First-principles data

Compound & Symmetry & Case & Method & Remark & Result \\
\hline
amorphous SiO₂ surface with an OH density of 4.1 nm⁻² & - & reaction O-H* + HfCl4 → O-HfCl3* + HCl at a full inhibitor layer of butyltrihydroxysilane (bound by Si(nBu)(OH)3 + H* → SiC4H11O2* + H2O; 2.8 per nm²), less one molecule per cell,, 1.45 nm² cell & rev-vdW-DF2//r2SCAN+rVV10 & not checked against measurements; one patch of a glass that a learned potential made; the slab has a lower form; the top may be a constrained point on the way into the layer & ΔE‡ relative to the separated reactants -0.83 eV; activation energy from the adsorbed state 0.56 eV; shift of the transition-state energy by the inhibitor, inhibited less uninhibited surface, each at its best site -0.37 eV \\
ReGa3 & P42/mnm & r2SCAN structure & r2SCAN with spin–orbit coupling + Boltzmann transport with a constant relaxation time & the same calculation in r2SCAN missed its lab check on Hall coefficients for a constant mean free path & ordinary Hall effect (OHE) coefficient in a weak a-axis magnetic field at 295 K (negative for electrons) 9.74 ×10⁻¹⁰ m³/C; weak-field ordinary Hall constant at 295 K for a c-axis field (positive if hole-like) -38.1 ×10⁻¹⁰ m³/C; ordinary RH at 295 K (low-field limit, directional average, negative if electron-like) -6.22 ×10⁻¹⁰ m³/C \\
O adlayer on the mixed Al/Co-terminated CoAl(110) surface & - & 0.91 nm² cell & rev-vdW-DF2 & the surface itself rearranges; at best metastable in rev-vdW-DF2; lies above a mixture of thinner and denser layers in rev-vdW-DF2 & work function at a coverage of 14.3 per nm² 5.56 eV; average Bader charge per adsorbate at a coverage of 14.3 nm⁻² -1.47 e \\
amorphous Al₂O₃ bearing 7.2 fluorine atoms per square nanometer & - & intact adsorbed SiF4, coverage 0.90 per nm² & r2SCAN on r2SCAN+rVV10 geometries & one small patch, and a learned potential made the glass; the surface is metastable, as it has a lower form; at best metastable, as a reacted form is lower; a bond of the surface opens & ΔE_vac (adsorbate-covered minus adsorbate-free surface) 0.06 eV \\
titanium-doped R3m InGaZnO₄ with a dopant concentration of 3.1×10²¹ cm⁻³ (25% of the zinc sites) & - & crystal with Ga and Zn in separate layers, periodic array of neutral dopants, at the undoped r2SCAN lattice, no spin-orbit coupling & TASK on r2SCAN geometries & not checked against measurements & calculated undoped host band gap 2.669 eV \\
4H-SiC & P63mc & In on C's site, on the 2b site with 4 Si neighbours at a mean 1.88 Å & r²SCAN & this charge state isn't settled & QTAIM charge of the In atom with the defect in the +3 charge state 0.05 e; QTAIM charge of the In atom with the defect in the +2 charge state -0.16 e; QTAIM charge of the In atom with the defect in the +1 charge state -0.32 e \\
a free-standing (10-10) film of 3 cation layers cut from hexagonal (P-3m1) La2O3 & - & indexed on a 3.9 × 3.9 × 6.1 Å cell, bare & r2SCAN+rVV10 & not checked against measurements; the k-mesh can miss a band edge & ionization energy averaged over both surfaces 4.99 eV; average electron affinity (EA) of the top and bottom surfaces 1.79 eV; calculated bandgap (counting any surface states) 3.20 eV \\
H₂O on β-Si₃N₄(0001) with 6.0 F and 6.0 NH per nm² & - & coverage 0.67 per nm², intact & rev-vdW-DF2//r2SCAN+rVV10 & not checked against measurements & adsorbate binding energy Eb (more negative = stronger binding) -0.38 eV \\
amorphous MoO₃ slab with a surface OH density of 4.1 per nm², modeling the native oxide on molybdenum & - & reaction O-[C6H11]* + MoCl5 → O-MoCl4* + [C6H11]Cl at a full inhibitor layer of 3-hexyne (bound by hexyne + H* → C6H11*; 2.7 per nm²), less one molecule per cell,, 1.46 nm² cell & optB88-vdW//r2SCAN+rVV10 & not checked against measurements; one patch of a glass that a learned potential made & overall energy change of reaction from isolated reactants to isolated products 0.36 eV \\
yttrium-doped wurtzite Al₀.₆₇Sc₀.₃₃N (8.33% of cation sites) & - & (0001) film at +1% biaxial strain, one quasi-random Al28Sc16Y4N48 cell & r2SCAN+rVV10 & - & mean Z* of N normal to the c axis -2.82 e; Z*33(N), mean, with axis 3 along c -3.00 e \\
wurtzite CoO(0001) with 5.7 bridging OH per nm² (a model of cobalt's native oxide) & - & reaction MoOF4 → MoOF3* + F*, 1.40 nm² cell & optB88-vdW//r2SCAN+rVV10 & not checked against measurements; other bonds change too; this method nearly closes the oxide's gap & reaction energy with the products still adsorbed, referenced to the separated reactants -2.59 eV \\
bare Ru(0001) & - & reaction Ru(dmbd)(CO)3 → Ru(dmbd)(CO)2* + CO* (Ru(dmbd)(CO)3 = tricarbonyl(2,3-dimethylbutadiene)ruthenium) at a full inhibitor layer of butanal (bound by butanal → C4H7O* + ½ H2; 3.8 per nm²), less one molecule per cell,, 1.57 nm² cell & r2SCAN+rVV10 & not checked against measurements; a higher saddle may lie on the way; an unconfirmed saddle; the inhibitors move aside, over an unknown barrier & ΔE‡ relative to the separated reactants -3.02 eV \\
amorphous InGaZnO4 of low density (5.53 g/cm³) & - & metal atom (of those within 4 Å) whose 1s level changes most at interstitial H (charge +1) & LAK ΔSCF on r2SCAN geometries & not checked against measurements; a learned potential made the glass; some sites aren't minima in HSE06; some sites include a lasting rearrangement of the glass & Zn 2p XPS BE shift variability between sites where the probed atom is Zn (1 SD, n = 11) 0.27 eV \\
Cu(111) (clean surface) & - & reaction Hf(OtBu)4 → Hf(OtBu)3* + OtBu* (Hf(OtBu)4 = tetrakis(tert-butoxo)hafnium) at a full inhibitor layer of acetylacetone (enol) (bound by Hacac → C5H7O2* + ½ H2; 2.7 per nm²), 1.48 nm² cell, gas at 10 Pa & transition-state theory on rev-vdW-DF2//r2SCAN+rVV10 & not checked against measurements; an unconfirmed saddle; the inhibitors move aside, over an unknown barrier; with estimated vibrations & log10 of the first-order rate constant for reaction of the adsorbed species, in s⁻¹, at 250 °C -4.9 \\
BuPO3H2 adsorbed on hydroxylated monoclinic ZrO2(-111), with 4.5 bridging OH per nm² & - & coverage 0.75 per nm², reacted: split into C4H10PO3 (on Zr) and H (on O), 1 O-H bond opened & r2SCAN+rVV10 & not checked against measurements; other products may be lower & reactive adsorption energy E_ads vs. gas-phase adsorbate (more negative = stronger binding) -2.92 eV \\
the Al vacancy on Al-terminated D513 Cu2Al3(0001) & - & ideal cut & RPBE & the same calculation in r2SCAN missed its lab check on pure metals' adatoms; another, rearranged cut of this plane is lower; this ideal face wouldn't be stable in equilibrium & energy barrier to migration 0.60 eV; diffusion activation energy Q = E_f + Em, stoichiometric crystal at 300 °C 1.70 eV \\
gas-phase reaction CHCl3 → CHCl2 + Cl & - & - & PBE0-D3(BJ) & - & bond dissociation enthalpy at 298 K 300.5 kJ/mol; ΔS of reaction at T = 298 K and p = 1 bar 146 J/(mol K) \\
the aqueous equilibrium [Ir(H2O)6]³⁺ + Cl⁻ ⇌ [IrCl(H2O)5]²⁺ + H2O & - & - & ωB97M-V/SMD//B3LYP-D4 with 12 explicit outer waters & this method missed its lab check; the method's mean absolute error on like measurements is 1.8 log units & log10 K_assoc at T = 25 °C 3.4; standard Gibbs free energy of reaction at 25 °C -19.2 kJ/mol \\
amorphous In-Ga-Zn oxide (In:Ga:Zn = 2:1:1) & - & Zn atom (bonded to 4 O; to 3 O without the defect; 2.42 Å from the defect) at interstitial H (charge -1; as a hydroxyl; nearest metals Zn at 2.4 Å, Ga at 2.9 Å, In at 2.9 Å, In at 2.9 Å and In at 3.0 Å) & HSE06 on r2SCAN geometries & such values missed their lab check; a learned potential made the glass; it may ionize in a larger cell; metals trap two of the electrons, and in HSE06 such forms are almost never as stable as charge +1 & ⁶⁷Zn quadrupolar coupling constant C_Q 49.9 MHz \\
Al3Sc & Pm-3m & off-center H on Al's site & r2SCAN + defect scattering theory & not checked against measurements & Δρ0/c in the dilute limit 10.2 μΩ cm per at.% \\
amorphous phase of In-Ga-Zn-O with 5:1:3 cation stoichiometry & - & O atom (bonded to 2 In, 1 Ga and 1 Zn; 3.53 Å from the defect) at an O vacancy (charge +2; the missing O was bonded to 4 In; nearest metals In at 2.1 Å, In at 2.4 Å, In at 2.5 Å, In at 2.6 Å and Zn at 3.7 Å) & LAK on r2SCAN geometries & such values missed their lab check; a learned potential made the glass & ¹⁷O quadrupolar coupling constant C_Q 2.23 MHz \\
non-polar orthorhombic (Pbcn) HfO2 with Y on 6.25% of the cation sites, compensating vacancies on 1.56% of the O sites and uncompensated vacancies on 3.12% of the O sites & - & stress-free, one quasi-random Hf30Y2O61 cell & r2SCAN+rVV10 & an electronic state is unsure & mean Y charge state from Bader partitioning, positive for electron loss 2.18 e; mean Hf charge state from Bader partitioning, positive for electron loss 2.65 e; mean O charge state from Bader partitioning, positive for electron loss -1.38 e \\
Mo on Al's site in a stack of amorphous Al2O3 between Mo(110) electrodes & - & 2.3 Å from the electrode's outer plane at interface 1, at a site bonded to 4 O, 8.9×10¹³ per cm² & HSE06 & one site in one model; the defect moves or rebonds away from this site; includes another atom's leaving its site; includes a wider rearrangement of the stack; a hybrid's energy for a metal is a doubtful reference; not checked against measurements & formation energy at the electrode's Fermi level (against bcc Mo and fcc Al) 2.61 eV \\
the Σ89 (994)[1-10] symmetric tilt grain boundary in bcc W & - & - & RPBE & the same calculation in r2SCAN missed its lab check & specific grain boundary energy 2.674 J/m2 \\
the gas-phase dissociation NiClBr → NiCl + Br & - & - & ωB97M-V//ωB97X-D3(BJ) & not checked against measurements; an electronic state is unsure & bond dissociation energy (BDE) at 0 K 3.10 eV \\
gas-phase reaction CuCp(PMe3) → CuCp + PMe3 & - & - & a collision-limit estimate on r2SCAN-D4//PBE0-D3(BJ) & not checked against measurements & upper limit of log10 k∞ (k∞ in s⁻¹) at 200 °C -9.5; upper limit of log10 k∞ (k∞ in s⁻¹) at 300 °C -4.5; upper limit of log10 k∞ (k∞ in s⁻¹) at 400 °C -1.1 \\
Laves phase KBi₂ & - & r2SCAN structure & r2SCAN with spin–orbit coupling + Boltzmann transport with a constant mean free path & not checked against measurements; without dispersion, so weakly bound layers or chains may lie too far apart & transverse orbital magnetoresistance Δρ/ρ at Bλ = 100 T nm (averaged over three axes) 1.4 %; transverse orbital magnetoresistance Δρ/ρ at Bλ = 1000 T nm (averaged over three axes) 50 %; orbital LMR at B × MFP = 100 T nm (mean of three axes) 1.4 %; orbital LMR at B × MFP = 1000 T nm (mean of three axes) 47 % \\
amorphous phase of In-Ga-Zn-O with 3:1:1 cation stoichiometry & - & O atom (bonded to 2 In, 1 Ga and 1 Zn at 1.87 to 2.33 Å), defect-free, quenched sample 1 & r²SCAN & such values missed their lab check; a learned potential made the glass & ¹⁷O quadrupolar coupling constant C_Q 4.05 MHz; ηQ 0.50 \\
free pair of neutral beryllium and mercury atoms & - & lowest electronic state found, head-on collision, by centre-of-mass energy & scalar-relativistic PBE0 & not checked against measurements & minimum internuclear distance at a collision energy of 1000 eV 0.4004 Å; minimum internuclear distance at a collision energy of 3000 eV 0.256 Å \\
GaAs & F4̄3m & ordered alloy with Sb substituting for 1 of 8 As atoms, neutral Ga8As7Sb cell of symmetry F-43m, in shear on (111) along [11-2], other stresses relaxed & r²SCAN & - & E_strain at shear strain γ = 21% 95.7 meV per atom; E_strain at shear strain γ = 24.5% 124.1 meV per atom; E_strain at shear strain γ = 28% 154.0 meV per atom; E_strain at shear strain γ = 31.5% 184.8 meV per atom; E_strain at shear strain γ = 35% 215.7 meV per atom; E_strain at shear strain γ = 38.5% 246.1 meV per atom \\
C segregant at the Ta-terminated Rh(111)/WC-type TaN(0001) coincidence interface & - & one solute atom per 1.00 nm², matched at 16:13 surface cells, rotated by 13.9°, TaN strained by 1.5% and 1.5% & r²SCAN & not checked against measurements; an idealized interface, with no sites tried inside the TaN & segregation energy from interstitial solution in bulk rhodium to the energetically most favourable site (negative if bound) -0.78 eV \\
reaction CH₃OH* + Cl* → CH₃O* + HCl* on the Rh(111) surface & - & - & optB88-vdW//rev-vdW-DF2 & the same calculation in rev-vdW-DF2 missed its lab check; only an estimate, as no saddle converged & Ea relative to separately adsorbed reactants 1.47 eV \\